First-principles data

- AuHf4Sb (#12): DFT (r2SCAN) resistivity × MFP, worst axis 32.5 ×10⁻¹⁶ Ω m²
- CuFe5 (#65): DFT (r2SCAN) resistivity × MFP, worst axis 10.6 ×10⁻¹⁶ Ω m², spin polarization of the current 67 %
- Mg2PdGa2 (C2/m): DFT (r2SCAN) resistivity × MFP, worst axis 18.9 ×10⁻¹⁶ Ω m²
- Ga2Au2SrBa (#164): DFT (r2SCAN) resistivity × MFP, worst axis 25.9 ×10⁻¹⁶ Ω m²
- Ga3Ta4Hf2C3 (#15): DFT (r2SCAN) resistivity × MFP, worst axis 37.0 ×10⁻¹⁶ Ω m²
- Ga2Hf (#65): DFT (r2SCAN) resistivity × MFP, worst axis 27.4 ×10⁻¹⁶ Ω m²
- Ta2CrRu5B2 (P4/mbm): DFT (r2SCAN) resistivity × MFP, worst axis 47.7 ×10⁻¹⁶ Ω m², spin polarization of the current -6 %
- AlGaZn2Ti2 (#187): DFT (r2SCAN) resistivity × MFP, worst axis 40.0 ×10⁻¹⁶ Ω m²
- GaPdIrSc (#119): DFT (r2SCAN) resistivity × MFP, worst axis 53.4 ×10⁻¹⁶ Ω m²
- URb2Cs3O6 (#12): DFT (r2SCAN) resistivity × MFP, worst axis 747 ×10⁻¹⁶ Ω m², spin polarization of the current -100 %
- ZnNi2Y2 (#71): DFT (r2SCAN) resistivity × MFP, worst axis 24.4 ×10⁻¹⁶ Ω m²
- kagome SnFe: DFT (r2SCAN) resistivity × MFP, worst axis 17.1 ×10⁻¹⁶ Ω m², spin polarization of the current 59 %
- Ru2MoV8 (#12): DFT (r2SCAN) resistivity × MFP, worst axis 11.7 ×10⁻¹⁶ Ω m²
- FeLuB4 (#55): DFT (r2SCAN) resistivity × MFP, worst axis 47.9 ×10⁻¹⁶ Ω m²
- AuRhNiZr (#47): DFT (r2SCAN) resistivity × MFP, worst axis 50.3 ×10⁻¹⁶ Ω m²
- Ti2VB2 (Immm): DFT (r2SCAN) resistivity × MFP, worst axis 22.9 ×10⁻¹⁶ Ω m²
- Bi2HfCa (#166): r2SCAN+rVV10 resistivity × MFP, worst axis 74.5 ×10⁻¹⁶ Ω m²
- Mn2AgCl6 (#162): r2SCAN+U resistivity × MFP, worst axis 54.8 ×10⁻¹⁶ Ω m², spin polarization of the current 100 %
- ZnNiSrBa (#160): r2SCAN+rVV10 resistivity × MFP, worst axis 33.2 ×10⁻¹⁶ Ω m²
- Hf3NbRh2 (P4/mmm): DFT (r2SCAN) resistivity × MFP, worst axis 39.9 ×10⁻¹⁶ Ω m²
- ScPd2Ga2 (Pmmn): DFT (r2SCAN) resistivity × MFP, worst axis 19.3 ×10⁻¹⁶ Ω m²
- Bi2Sn9Ba3 (#71): DFT (r2SCAN) resistivity × MFP, worst axis 51.9 ×10⁻¹⁶ Ω m²
- Ag4Sb3Se8 (#166): r2SCAN+rVV10 resistivity × MFP, worst axis 29.1 ×10⁻¹⁶ Ω m²
- Ca4Sr3Ba (#71): DFT (r2SCAN) resistivity × MFP, worst axis 148 ×10⁻¹⁶ Ω m²
- AgY2Ge (#38): DFT (r2SCAN) resistivity × MFP, worst axis 48.4 ×10⁻¹⁶ Ω m²
- YLa2S3 (#139): DFT (r2SCAN) resistivity × MFP, worst axis 14.8 ×10⁻¹⁶ Ω m²
- PtCaSi3 (#107): DFT (r2SCAN) resistivity × MFP, worst axis 19.3 ×10⁻¹⁶ Ω m²
- Ag4GeP10 (#160): DFT (r2SCAN) resistivity × MFP, worst axis 174 ×10⁻¹⁶ Ω m²
- NbTiSi2P2 (#99): DFT (r2SCAN) resistivity × MFP, worst axis 59.7 ×10⁻¹⁶ Ω m²
- CuPdIrS4 (Imma): DFT (r2SCAN) resistivity × MFP, worst axis 180 ×10⁻¹⁶ Ω m²
- CoSbSe (#31): DFT (r2SCAN) resistivity × MFP, worst axis 161 ×10⁻¹⁶ Ω m²
- SnAu6Pd2 (#136): DFT (r2SCAN) resistivity × MFP, worst axis 16.4 ×10⁻¹⁶ Ω m²